Calculated properties

the gas-phase dissociation AlCl(OH2)⁺ → AlCl⁺ + H2O was studied in ωB97M-V//ωB97X-D3(BJ) (remark: not checked against measurements), where its dissociation energy at 0 K equals 1.89 eV.
the gas-phase dissociation [(LiBr)2]⁻ (rearranged) → LiBr⁻ + LiBr was studied in ωB97M-V//ωB97X-D3(BJ) (remark: not checked against measurements), where its dissociation energy at 0 K equals 1.63 eV.
the gas-phase dissociation GeMeBr⁺ → GeMe + Br⁺ was studied in ωB97M-V//ωB97X-D3(BJ) (remark: not checked against measurements), where its dissociation energy at 0 K equals 6.55 eV.
the gas-phase dissociation W(SiMe3)F5⁺ (rearranged) → WF5⁺ + SiMe3 was studied in ωB97M-V//ωB97X-D3(BJ) (remark: not checked against measurements), where its dissociation energy at 0 K equals 4.47 eV.
the gas-phase dissociation Al(vinyl)3⁻ → Al(vinyl)2 + C2H3⁻ was studied in ωB97M-V//ωB97X-D3(BJ) (remark: not checked against measurements), where its dissociation energy at 0 K equals 3.48 eV.
the gas-phase fragmentation of the rearranged Ti(O)H$_2$⁺ cation to O⁺ and neutral TiH$_2$ was studied in ωB97M-V//ωB97X-D3(BJ) (remark: not checked against measurements; unsure, as CCSD(T) disagrees), where its dissociation energy at 0 K equals 13.50 eV.
the gas-phase reaction AlCl3(C2H4)⁻ → AlCl2(C2H4) + Cl⁻ was studied in ωB97M-V//ωB97X-D3(BJ) (remark: not checked against measurements), where its dissociation energy at 0 K equals 2.68 eV.
Within ωB97M-V//ωB97X-D3(BJ), loss of H⁻ from gaseous InH$_2$I⁻ to give InHI (remark: not checked against measurements) is found to have a dissociation energy at 0 K of 3.35 eV.
the gas-phase dissociation HfCp2H2⁺ (rearranged) → HfCp2H⁺ + H was studied in ωB97M-V//ωB97X-D3(BJ) (remark: not checked against measurements), where its dissociation energy at 0 K equals 1.93 eV.
the gas-phase dissociation SnCl3(OSiMe3)⁻ → SnCl3⁻ + OSiMe3 was studied in ωB97M-V//ωB97X-D3(BJ) (remark: not checked against measurements), where its dissociation energy at 0 K equals 2.08 eV.
the gas-phase dissociation GaI3⁺ → GaI2 + I⁺ was studied in ωB97M-V//ωB97X-D3(BJ) (remark: not checked against measurements), where its dissociation energy at 0 K equals 3.66 eV.
the gas-phase dissociation allyl⁻ → C2H3 + CH2⁻ (parent molecule: allyl radical) was studied in ωB97M-V//ωB97X-D3(BJ) (remark: not checked against measurements), where its dissociation energy at 0 K equals 5.18 eV.
Within ωB97M-V//ωB97X-D3(BJ), the gas-phase dissociation GaMe2Br⁺ → GaMe2⁺ + Br (remark: not checked against measurements) is found to have a dissociation energy at 0 K of 0.62 eV.
the gas-phase dissociation CoOF⁺ → CoF + O⁺ was studied in ωB97M-V//ωB97X-D3(BJ) (remark: not checked against measurements; a ground state's spin is unsure; spin-contaminated), where its dissociation energy at 0 K equals 6.48 eV.
the gas-phase dissociation HfF4(NCMe)⁺ (rearranged) → HfF4 + MeCN⁺ (NCMe: acetonitrile) was studied in ωB97M-V//ωB97X-D3(BJ) (remark: not checked against measurements), where its dissociation energy at 0 K equals 1.55 eV.
loss of F⁻ from gaseous MgFCl⁻ to give MgCl was studied in ωB97M-V//ωB97X-D3(BJ) (remark: not checked against measurements), where its dissociation energy at 0 K equals 3.45 eV.